DFT results

| Formula | Space group | System | Functional | Remark | Result |
|---|---|---|---|---|---|
| (111)-oriented CoSi2 with a bare surface ending in the atomic planes Si, Co, Si | - | C atom (bonded to N and 2 C; one of 2 alike) of intact adsorbed benzotriazole, θ = 0.91 nm⁻² | PBEsol ΔSCF on r²SCAN+rVV10 geometries | its lab check passed, but had no case like this | EB(C 1s) (EF = 0, calibrated to one experimental line) 286.12 eV |
| adsorbed 2-atom Nb cluster on the bare NiSi(010) surface, indexed in Pnma with the shortest axis as b | - | lowest-energy isomer located, incl. any surface reaction | r²SCAN+rVV10 | this method missed its lab check; it reacts with the surface, and a lower structure may well be missing; the thin slab distorts; the surface is metastable, as it has a lower form | E/atom above the bulk metal 0.05 eV; E_bind per atom, free-atom reference (positive = stable) 6.71 eV |
| Cu diffusion in Ru (bulk) | - | - | RPBE+D4 | the same calculation in r2SCAN missed its lab check | activation energy for diffusion (including any defect formation energy) 5.17 eV |
| ZnO:Bi (P6_3mc, N_Bi = 5.9×10²⁰ cm⁻³, substitutional on 1.39% of the Zn sublattice) | - | periodically repeated neutral dopants, lattice constants fixed at the undoped r2SCAN values, no SOC | LAK on r²SCAN geometries | not checked against measurements | doping-induced valence band edge shift (aligned at the host cores) -0.008 eV; fraction of spectral weight preserved at the valence band edge 96 %; fraction of the valence band edge state on bismuth 0.0 %; doping-induced conduction band edge shift (aligned at the host cores) 0.175 eV; retained spectral weight at the conduction band minimum (CBM) 86 %; Bi character at the bottom of the conduction band 3.4 % |
| monoclinic HfO2 | P21/c | Si on Hf's site next to W on Hf's site, charge 0, spin 1, about C1 symmetry, nucleus: W with 7 O at 2.03 to 2.36 Å, part of the defect and with the most spin | r²SCAN on HSE06 geometries | - | Voronoi spin population of the atom 1.487 electrons |
| Zn_i in amorphous La2Si2O7 | - | charge +1, Fermi level at the gap centre, ⟨lowest-energy site⟩ averaged over the simulation cells | HSE06 on r²SCAN geometries | not checked against measurements; a learned potential made the glass; charge or spin leaves the guest in some cells | solution energy relative to a free zinc atom -0.23 eV |
| OH on Si-terminated NbSi2(10-12) with 13.7 O atoms per nm² preadsorbed | - | slab area 1.53 × 10⁻¹⁴ cm² per cell | rev-vdW-DF2 | the surface itself rearranges; the layer has a lower arrangement that the search missed; may include a further rebuilding of the surface | shortest adsorbate-to-substrate O–Si bond distance 1.61 Å; intramolecular O–H bond length of the adsorbed species 0.97 Å |
| surface reaction AlH(CH3)_ads → AlH_ads + CH3_ads on Ni2Al3(10-11), Al termination | - | - | r²SCAN+rVV10//rev-vdW-DF2 | this method puts whole depositions too far uphill | reaction energy with each species adsorbed separately -0.16 eV |
| amorphous In-Ga oxide (In:Ga = 1:5) | - | O atom (neighbours Ga at 1.88 Å (which has 5 O), Ga at 1.88 Å (5 O), Ga at 1.97 Å (5 O)), defect-free, quenched sample 4 | r²SCAN ΔSCF | not checked against measurements; a learned potential made the glass | O 1s core-level shift (CLS) from the mean O binding energy in the pristine film -0.22 eV |
| H2* + Br* → HBr* + H* on Mo5Si3 (110), Si-terminated surface | - | - | harmonic transition-state theory on rev-vdW-DF2 | this method missed its lab check on barriers; DFT didn't follow the whole path | log10(kf/s⁻¹) at 200 °C, per site at unit coverages -5.9; log10(kf/s⁻¹) at 300 °C, per site at unit coverages -3.2; log10(kf/s⁻¹) at 400 °C, per site at unit coverages -1.4; common logarithm of the rate constant of the back reaction in s⁻¹ per site, at 300 °C and unit coverages 7.7 |
| C-type Y2O3 | - | Si(Y)-v(O) associate, charge +3, C1 symmetry, atom: the defect's Si, with 4 O as neighbours | r²SCAN | - | Einstein frequency along the stiffest axis (all other atoms fixed) 614 cm^-1; single-atom vibrational frequency along the axis of intermediate stiffness with all other atoms frozen 603 cm^-1; lowest principal Einstein frequency of the atom with the rest of the lattice held fixed 554 cm^-1 |
| amorphous InGaZnO4 | - | O atom (bonded to 3 In and 1 Ga; 3.38 Å from the defect) at an O vacancy with one H 4.1 Å away (charge -1; as H on metal; the missing O was bonded to 2 Ga and 1 Zn; the metals nearest to the vacant site are In at 2.0 Å, In at 2.1 Å, In at 2.4 Å, Ga at 2.8 Å and Ga at 3.5 Å) | HSE06 on r²SCAN geometries | such values missed their lab check; a learned potential made the glass; it may ionize in a larger cell; metals trap two of the electrons, and in HSE06 such forms are almost never as stable as charge +1 | ¹⁷O NMR quadrupolar coupling parameter C_Q -2.45 MHz |